Simulation summary

Formula; Symmetry; System; experiment; Functional; Remark; Result
intermetallic AuTlGa; #74; -; -; DFT (PBE); -; average distance between Ga and its 15 nearest neighbours 3.444 Å
MoTi; Pm-3m; (110) surface, 4.4 Å film; -; DFT (PBEsol); -; density of electronic states g(E) within roughly 0.2 eV on either side of the Fermi level 1.549 states/eV per atom
tungsten carbide (W2C); #60; neutral C self-interstitial, W-rich limit, 24-atom supercell; -; PET-OMAD-S (machine-learned potential); -; defect formation enthalpy ΔHf 1.5 eV
WMoO6; Pmc21; -; -; rVV10; -; "direction-averaged hole mass mh (harmonic mean) 1.756 m_e; Hill-averaged shear modulus GH 48.54 GPa; VRH Young's modulus 116.6 GPa"
SSe4Sn3Te; -; isolated sheet; -; PET-OMat-S (machine-learned potential); -; enthalpy of mixing from the two-dimensional end members Sn3S2Se4 and Sn3Te2Se4 of the same structure type 12.26 meV per atom
Fe3Sn; Fm-3m; -; -; SevenNet-0 (machine-learned potential); -; "elastic stiffness coefficient c11 132.2 GPa; elastic stiffness coefficient c12 137.9 GPa; elastic stiffness coefficient c44 20.94 GPa"
MgZnF4; Cmmm; neutral Mg-on-Zn antisite, 24-atom cell, from the pure elements; -; DFT-LDA; -; defect formation enthalpy ΔHf -4.0 eV
(110) intermetallic Ni3Cu2Al5 surface; #123; 6.2 Å thick; -; PET-OMat-S (machine-learned potential); -; surface formation energy 1.3 J m-2
Ga2NP; P3m1; -; -; r²SCAN+D3(BJ)-ATM; -; density of electronic states g(E) within roughly 0.4 eV on either side of the Fermi level 0.054 states/eV per atom
potassium lithium niobium oxide (K3LiNb4O12); #160; -; -; DFT-LDA; -; direction-averaged hole mass mh (harmonic mean) 1.554 m_e
beryllium palladium fluoride (BePdF6); #148; Pt-on-Pd substitution, substitution level 1/4; -; LAK; doubtful: it includes the strain energy of another functional's geometry; substitution energy -0.5 eV
magnesium zinc tin oxide (MgZnSnO4); #26; -; -; MACE-MPA-0 (machine-learned potential); -; Debye temperature from elastic constants 432.3 K
tungsten titanium carbide (WTi3C4); #166; Zr-on-Ti substitution (site 2 of 2), substitution level 1/12; -; r2SCAN meta-GGA; -; "unit-cell parameter a 3.079 Å; unit-cell parameter c 30.26 Å; average bond length at the dopant site (6 nearest neighbors) 2.243 Å; atomic volume change ΔΩ/Ω0 1.827 %"
lautite (AsCuS); #62; (010) slab, 7.5 Å thick; -; optB86b-vdW; doubtful: it includes the strain energy of another functional's geometry; surface formation energy 0.6 J m-2
(0001) α-quartz-type CO2 surface; -; 4.6 Å thick; -; HSE06@PBE; -; calculated band-gap energy 7.7 eV
intermetallic Au2CuSn3; #187; -; -; LAK; -; density of electronic states g(E) within roughly 0.4 eV on either side of the Fermi level 0.309 states/eV per atom
Pb2Sn4Se3Te3; P2/m; (110) surface, 11.3 Å film; -; DFT (PBE); -; ionization potential (IP) 4.5 eV
wurtzite CdTe; -; -; a = 4.57, c = 7.47 Å (wurtzite, 298 K); DFT (PBE); -; "unit-cell parameter a 4.675 Å; unit-cell parameter c 7.665 Å"
BiSbSeTe2; R3m; sheet, 1 layer; -; PET-MAD-S 1.6+D3(BJ) (machine-learned potential); -; cleaving energy 0.4 J m-2
BiSb3Te6; Pm; sheet, 1 layer; -; HSE06 hybrid DFT; -; ionization potential (IP) 5.3 eV
CMoNNb; #156; neutral vacant C site, pure-element reservoirs, 36-atom supercell; -; DFT (PBEsol); -; defect formation enthalpy ΔHf 1.0 eV
WMo2AlN4; Cm; (010) surface, 7.7 Å film; -; DFT (PBE); -; "mean nearest-neighbour distance 1.924 Å; slab thickness between the outermost nuclei 6.425 Å; shortest interatomic distance d_min 1.804 Å"
hafnium titanium nitride (HfTi2N3); #71; -; -; PET-MAD-S 1.6 (machine-learned potential); -; bulk modulus B 237 GPa
tetragonal BaO2; I4/mmm; (110) surface, 13.3 Å film; -; DFT (PBEsol); -; calculated lowest direct bandgap 2.167 eV